{"compound": "amorphous Ga-Zn oxide (Ga:Zn = 1:5)", "system": "Zn atom (with a share of the trapped electrons; neighbours O at 1.95, 2.09 and 2.10 Å; nearest metal Zn at 2.46 Å; 3.05 Å from the defect) at interstitial H (charge -1; as a hydroxyl; nearest metals Zn at 2.5 Å, Zn at 2.6 Å, Zn at 2.7 Å, Zn at 3.0 Å and Zn at 3.0 Å)", "method": "DFT (r2SCAN)", "remark": "such values missed their lab check; a learned potential made the glass; it may ionize in a larger cell; metals trap two of the electrons, and in HSE06 such forms are almost never as stable as charge +1", "⁶⁷Zn NQCC (C_Q) [MHz]": -15.4, "electric field gradient asymmetry parameter": 0.81}
{"compound": "InGaZnO₄ (amorphous, low density, 5.24 g/cm³)", "system": "Zn atom (bonded to 3 O; to 4 O without the defect; 2.48 Å from the defect) at an O vacancy (charge 0; the missing O was bonded to 1 Ga and 3 Zn; nearest metals Ga at 1.6 Å, Zn at 1.7 Å, Zn at 2.5 Å, Zn at 2.6 Å and Zn at 3.7 Å)", "method": "LAK on r2SCAN geometries", "remark": "such values missed their lab check; a learned potential made the glass", "⁶⁷Zn NQCC (C_Q) [MHz]": 52.9}
{"compound": "amorphous 4:2:3 indium-gallium-zinc oxide", "system": "Zn atom (bonded to 4 O; 3.22 Å from the defect) at interstitial H (charge -1; as H on metal; nearest metals Ga at 1.8 Å, In at 1.8 Å, Zn at 2.5 Å, In at 2.8 Å and Ga at 2.8 Å)", "method": "LAK on r2SCAN geometries", "remark": "such values missed their lab check; a learned potential made the glass; usually not the lowest form at this charge", "⁶⁷Zn NQCC (C_Q) [MHz]": -5.4}
{"compound": "amorphous 5:1:6 indium-gallium-zinc oxide", "system": "Zn atom (bonded to 4 O; 3.35 Å from the defect) at an O vacancy (charge +2; the missing O was bonded to 3 In; nearest metals In at 2.3 Å, In at 2.5 Å, In at 3.0 Å, In at 3.2 Å and In at 3.3 Å)", "method": "LAK on r2SCAN geometries", "remark": "such values missed their lab check; a learned potential made the glass; includes a lasting rearrangement of the glass", "⁶⁷Zn NQCC (C_Q) [MHz]": 20.3}
{"compound": "amorphous 4:1:1 indium-gallium-zinc oxide", "system": "Zn atom (bonded to 4 O; 3.36 Å from the defect) at interstitial H (charge -1; as H on metal; nearest metals In at 1.9 Å, In at 2.1 Å, In at 2.9 Å, In at 3.0 Å and Zn at 3.4 Å)", "method": "LAK on r2SCAN geometries", "remark": "such values missed their lab check; a learned potential made the glass; usually not the lowest form at this charge", "⁶⁷Zn NQCC (C_Q) [MHz]": 32.6}
{"compound": "amorphous In-Zn-O with In:Zn = 1:1", "system": "Zn atom (bonded to 5 O at 1.94 to 2.35 Å), defect-free, melt-quenched sample 3", "method": "DFT (r2SCAN)", "remark": "such values missed their lab check; a learned potential made the glass", "⁶⁷Zn NQCC (C_Q) [MHz]": -20.7, "electric field gradient asymmetry parameter": 0.49}
{"compound": "amorphous In-Ga-Zn oxide (In:Ga:Zn = 5:1:3)", "system": "Zn atom (bonded to 4 O; 3.24 Å from the defect) at an O vacancy holding two H (charge 0; as two H on metals; the missing O was bonded to 2 In and 1 Zn; nearest metals In at 2.1 Å, In at 2.1 Å, Zn at 2.2 Å, In at 3.2 Å and Zn at 3.2 Å)", "method": "HSE06 on r2SCAN geometries", "remark": "such values missed their lab check; a learned potential made the glass", "⁶⁷Zn NQCC (C_Q) [MHz]": -20.9}
{"compound": "amorphous In-Zn oxide (In:Zn = 1:5)", "system": "Zn atom (bonded to 4 O; 3.23 Å from the defect) at interstitial H (charge -1; as H on metal; nearest metals Zn at 1.6 Å, In at 2.1 Å, Zn at 2.6 Å, Zn at 3.2 Å and Zn at 3.2 Å)", "method": "DFT (r2SCAN)", "remark": "such values missed their lab check; a learned potential made the glass; usually not the lowest form at this charge", "⁶⁷Zn NQCC (C_Q) [MHz]": 21.5, "electric field gradient asymmetry parameter": 0.65}
{"compound": "amorphous 1:3:2 indium-gallium-zinc oxide", "system": "Zn atom (bonded to 6 O; to 4 O without the defect; 3.99 Å from the defect) at an O vacancy (charge +2; the missing O was bonded to 3 Ga; nearest metals Ga at 1.7 Å, Ga at 1.9 Å, Zn at 3.1 Å, Zn at 3.3 Å and Ga at 3.4 Å)", "method": "DFT (r2SCAN)", "remark": "such values missed their lab check; a learned potential made the glass; includes a lasting rearrangement of the glass", "⁶⁷Zn NQCC (C_Q) [MHz]": 17.0, "electric field gradient asymmetry parameter": 0.51}
{"compound": "amorphous In-Ga-Zn oxide (In:Ga:Zn = 2:1:3)", "system": "Zn atom (neighbours O at 1.93, 1.93, 1.97 and 2.00 Å; nearest metal Zn at 2.82 Å; 3.79 Å from the defect) at interstitial H (charge +1; as a hydroxyl; nearest metals Zn at 2.3 Å, Zn at 2.4 Å, Ga at 2.5 Å, In at 2.9 Å and In at 2.9 Å)", "method": "DFT (r2SCAN)", "remark": "such values missed their lab check; a learned potential made the glass", "⁶⁷Zn NQCC (C_Q) [MHz]": 12.9, "electric field gradient asymmetry parameter": 0.60}
{"compound": "amorphous 3:2:1 indium-gallium-zinc oxide", "system": "Zn atom (bonded to 4 O; to 5 O without the defect; 2.89 Å from the defect) at an O vacancy (charge 0; the missing O was bonded to 2 In and 1 Zn; nearest metals In at 1.6 Å, In at 2.3 Å, Ga at 2.8 Å, Zn at 2.9 Å and Ga at 3.4 Å)", "method": "DFT (r2SCAN)", "remark": "such values missed their lab check; a learned potential made the glass", "⁶⁷Zn NQCC (C_Q) [MHz]": 42.7, "electric field gradient asymmetry parameter": 0.53}
{"compound": "amorphous 1:1:4 indium-gallium-zinc oxide", "system": "Zn atom (bonded to 4 O at 1.92 to 2.01 Å), defect-free, melt-quenched sample 4", "method": "HSE06 on r2SCAN geometries", "remark": "such values missed their lab check; a learned potential made the glass", "⁶⁷Zn NQCC (C_Q) [MHz]": 10.7}